We ran r2SCAN+rVV10 on the •Ga≡N3 defect near the interface of SiO2 on polar-face GaN (0.7 Å into the GaN from interface 1, the Ga face, (0001), of GaN against SiO2, total charge 0, reaction: among the atoms of Ga-H + HF, a step that breaks Ga-O and F-H and forms Ga-F and H-H) (remark: one path at one site in one model; the H2 is bound to the site; an end point may not be fully relaxed; not checked against measurements) and found that its energy of the initial state with respect to a lone neutral passivated site and a free HF molecule is -0.38 eV.
We ran HISS on a Si dangling bond (backed by one Ge, one O and one Si) near the interface of SiO2 on Si0.5Ge0.5(001) strained to Si (0.7 Å into the Si0.5Ge0.5 from interface 2, total charge 0, reaction: Si-H + HF → Si-F + H2) (remark: one path at one site in one model; not checked against measurements) and found that its energy of the initial state with respect to a lone neutral passivated site and a free HF molecule is 0.20 eV, its energy of the transition state with respect to a lone neutral passivated site and a free HF molecule is 1.62 eV and its reaction energy from isolated reactants to isolated products is -0.89 eV.
We ran r2SCAN+rVV10 on a near-interface Ga dangling bond with three N back-bonds at HfO2/GaN(0001) (0.7 Å into the GaN from interface 1, the Ga face, (0001), of GaN against HfO2, total charge 0, reaction: Ga-H + HF → Ga-F + H2) (remark: one path at one site in one model; not checked against measurements) and found that its energy of the initial state with respect to a lone neutral passivated site and a free HF molecule is -0.35 eV, its energy of the transition state with respect to a lone neutral passivated site and a free HF molecule is 0.32 eV, its FS energy vs. lone neutral passivated center and HF(g) is -0.82 eV and its reaction energy from isolated reactants to isolated products is -1.14 eV.
We ran HISS on a C3≡Si• dangling bond near the SiO2/4H-SiC(11-20) interface (0.8 Å into the 4H-SiC from interface 1, total charge 0, reaction: Si-H + HF → Si-F + H2) (remark: one path at one site in one model; an end point may not be fully relaxed; not checked against measurements) and found that its energy of the initial state with respect to a lone neutral passivated site and a free HF molecule is -0.15 eV, its energy of the transition state with respect to a lone neutral passivated site and a free HF molecule is 2.09 eV, its FS energy vs. lone neutral passivated center and HF(g) is 0.47 eV and its reaction energy from isolated reactants to isolated products is -1.05 eV.